We ran rMS-RPBEl on PdPtSi2 (space group Pmn21) and found that its formation enthalpy is -0.64 eV per atom.

When tin at the bismuth position in BiLiCs2 (space group Cmcm) (1-in-8 replacement) is calculated with DFT (r2SCAN), the total spin moment m_s of the cell is 1 Bohr magnetons and the largest atomic spin magnetic moment is 0.243 Bohr magnetons.

When a neutral oxygen vacancy (next to 1 Hf and 2 Ti) in TiHf2GeO8 (space group P2/m) (periodic cell with 24 atoms) is calculated with hybrid DFT (HSE06), the computed max. energy gap near E_F is 2.529 eV, the computed electronic gap between occupied and empty levels is 0.758 eV, the total spin moment m_s of the cell is 2 Bohr magnetons and the largest atomic spin magnetic moment is 0.610 Bohr magnetons.

We ran DFT (r2SCAN) on a neutral sulfur vacancy (site 2 of 3) in Sn3WS4Se4 (space group Cm) (periodic cell with 24 atoms) and found that its electronic density of states near the Fermi level (within about 0.4 eV) is 0.361 states/eV per atom.

We ran hybrid DFT (HSE06) on Nb2TaSr4LiO12 (space group I4/mmm) and found that its crystal density is 5.866 g/cm3, its average nearest-neighbor distance is 2.128 Å, its unit-cell parameter a is 8.030 Å, its cell parameter along the c axis is 8.045 Å, its average bond length from Ta to its 6 closest atoms is 1.973 Å and its average bond length from Nb to its 6 closest atoms is 1.970 Å.

When the (010) surface of InAuAs2 (space group C2/m) (5.5 Å film) is calculated with DFT (r2SCAN), the surface energy is 0.83 J/m^2.

We ran HLE17 on zinc-blende gallium(III) nitride (space group F-43m) and found that its absorption edge at α = 10 μm⁻¹ is 3.859 eV, its reflectance (589 nm) is 17.05 %, its refractive index at a wavelength of 589 nm is 2.406, its extinction coefficient κ (λ = 589 nm) is 0.002, its refractive index at a wavelength of 193 nm is 2.728 and its extinction coefficient κ (λ = 193 nm) is 0.901. As measured, it has a refractive index of 2.5 (zincblende, at 413 nm).

When the (11-20) Cd3MgS3Se surface (space group P3m1) (d_slab = 10.4 Å) is calculated with hybrid DFT (HSE06), the ionization energy is 6.47 eV.

When a neutral nickel vacancy in Al5NiHf (space group P4/mmm) (periodic cell with 28 atoms) is calculated with DFT (r2SCAN), the electronic density of states near the Fermi level (within about 0.4 eV) is 0.348 states/eV per atom.

We ran hybrid DFT (HSE06) on S substituting for O (site 2 of 2) in La3BiO6 (space group R-3) (1 in 24) (remark: doubtful: two programs disagree under PBEsol) and found that its substitution energy E_sub is 1.74 eV.

When the (101) Pt2IrNb3 surface (space group P4/mmm) (d_slab = 8.2 Å) is calculated with hybrid DFT (HSE06), the electronic density of states near the Fermi level (within about 0.2 eV) is 0.699 states/eV per atom.

We ran DFT (r2SCAN) on Nb2TaSi5Ge (space group P1) and found that its average bond length from Si to its 10 closest atoms is 2.707 Å.

We ran mBEEF on neutral antisite chromium on the vanadium sublattice (next to 4 Cr, 1 Mn and 9 V) in MnCrV4 (space group P4/mmm) (24 atoms per supercell, pure elements as reference) (remark: doubtful: it includes the strain energy of another functional's geometry) and found that its E_form is 0.33 eV.

We ran WC on the (110) surface of AuO (space group P21/c) (7.8 Å film) (remark: doubtful: it includes the strain energy of another functional's geometry) and found that its surface energy is 1.26 J/m^2.

We ran DFT (r2SCAN) on V3Nb3C4 (space group Amm2) and found that its formation enthalpy is -0.23 eV per atom.

We ran DFT-PBEsol on a neutral ruthenium vacancy in Co2RuW (space group P4/mmm) (periodic cell with 32 atoms) and found that its electronic density of states near the Fermi level (within about 0.4 eV) is 0.900 states/eV per atom.

When sodium lanthanum titanate (NaLaTi2O6) (space group Pmn21) is calculated with hybrid DFT (HSE06), the computed max. energy gap near E_F is 3.668 eV and the computed electronic gap between occupied and empty levels is 3.668 eV.

We ran hybrid DFT (HSE06) on the (110) InAuPdY surface (space group F-43m) (d_slab = 7.2 Å) and found that its work function φ is 3.76 eV.

We ran optPBE-vdW on HfCoFeSi2 (space group I-4m2) and found that its electronic density of states near the Fermi level (within about 0.4 eV) is 0.544 states/eV per atom.

We ran DFT (LDA) on In2ScKBr6 (space group R3) and found that its computed max. energy gap near E_F is 2.447 eV and its computed electronic gap between occupied and empty levels is 2.447 eV.

We ran DFT-PBEsol on Sr2Pd (space group I4/mcm) and found that its electronic density of states near the Fermi level (within about 0.2 eV) is 0.520 states/eV per atom, its Voigt–Reuss–Hill shear modulus is 14.16 GPa, its Hill-averaged Young's modulus is 36.76 GPa, its elastic modulus C11 is 61.74 GPa, its elastic modulus C12 is 19.74 GPa and its elastic modulus C13 is 18.85 GPa.

We ran DFT (LDA) on the (001) NbTiSb surface (space group P4/nmm) (d_slab = 17.6 Å) and found that its work function φ is 3.64 eV.

When VMoNb2S8 (space group Pmm2) is calculated with HSE06+D3(BJ), the largest atomic spin magnetic moment is 1.479 Bohr magnetons.

We ran DFT (r2SCAN) on antimony at the silicon position (site 1 of 2) in AgLaCaSi3 (space group Fmmm) (1-in-12 replacement) and found that its electronic density of states near the Fermi level (within about 0.4 eV) is 0.358 states/eV per atom.